compound  symmetry  functional  cell volume per atom [Å³ per atom]
Nb$_2$RhAu$_2$  Immm  GGA-PBEsol  16
Ag2GaAlTe4  Fmm2  r²SCAN  31
Ti$_2$B  C2/m  SevenNet-l3i5 (machine-learned potential)  13
TaCrGe  P-62m  r²SCAN  14
AlGe$_2$Sb  I$\bar{4}$2d  LDA  25
TaMo2  P4/mmm  r2SCAN+SOC  16
Sn$_6$B$_3$O$_9$BrCl$_2$  R3  LAK  19
CuGaSnSiO$_6$  R3  GGA-PBEsol  10